First-principles data

a free-standing (001) slab of monoclinic (P21/c) Hf$_{0.5}$Zr$_{0.5}$O$_2$ with 8 cation layers (Hf and Zr in alternate planes, with 2 H2O taken up on each face per 27 Å² cell) was studied in LDA on r²SCAN+rVV10 geometries (remark: not checked against measurements), where its energy relative to the bulk monoclinic (P21/c) phase and free H2O at 0 K equals -82.6 meV per cation and its energy of the crystal that it was cut from relative to the bulk monoclinic (P21/c) phase equals 0.3 meV per cation.

a vacuum-separated ZrO$_2$ (101) slab containing 5 cation planes and constructed from the tetragonal structure (space group P42/nmc) (indexed on a 3.6 × 3.6 × 5.2 Å cell, with 3 H2O taken up on each face per 45 Å² cell) was studied in r²SCAN+rVV10 (remark: not checked against measurements), where its energy relative to the bulk monoclinic (P21/c) phase and free H2O at 0 K equals 75.1 meV per cation and its energy of the crystal that it was cut from relative to the bulk monoclinic (P21/c) phase equals 60.9 meV per cation.

a free-standing (001) slab of antipolar orthorhombic (Pbca) HfO$_2$ with 6 cation layers (indexed on a 10.0 × 5.2 × 5.0 Å cell, with 2 H2O taken up on each face per 52 Å² cell) was studied in r²SCAN on r²SCAN+rVV10 geometries (remark: not checked against measurements), where its energy relative to the bulk monoclinic (P21/c) phase and free H2O at 0 K equals 257.0 meV per cation and its energy of the crystal that it was cut from relative to the bulk monoclinic (P21/c) phase equals 44.1 meV per cation.